First-principles data

Crystal & Space group & Method & Sizes of the largest moments within atomic spheres (Os) [μB] & Sizes of the largest moments within atomic spheres (O) [μB] \\
\hline
Ac3Os2O10 & C2/m & DFT-HSE06 & 0.84 & 0.17 \\